When a surface Zn atom (bonded to 4 O; 2.5 Å below the adsorbate-free surface's top heavy atom) beside reacted ClF3 (split into ClF2O (with O from the slab, on In) and F (on In)) on amorphous InGaZnO4 surface with OH at an areal density of 6.9 nm⁻² (adsorbed at a surface density of 0.86 × 10¹⁴ per cm²) is calculated with HSE06 ΔSCF on r²SCAN+rVV10 geometries (remark: its lab check passed, but had no case like this; one small patch, and a learned potential made the glass; the surface is metastable, as it has a lower form; other products may be lower), the Zn 2p3/2 BE shift from the substrate signal is 0.36 eV.